Simulation summary

MgZn2O3 (space group P63mc), at 6 GPa by DFT (r2SCAN) -> a 3.219 Å, c lattice constant 15.24 Å, mass density 4.931 g cm⁻³, ⟨d<sub>NN</sub>⟩ 1.946 Å, d<sub>min</sub>(Zn–first shell) 1.950 Å, longest Zn–neighbour distance in the first coordination sphere 1.965 Å
orthorhombic AlN<sub>4</sub>Sc<sub>2</sub>Y (space group Pmmm), at 5 GPa by PET-MAD-S 1.6 (machine-learned potential) -> V/N 11.2 Å³/atom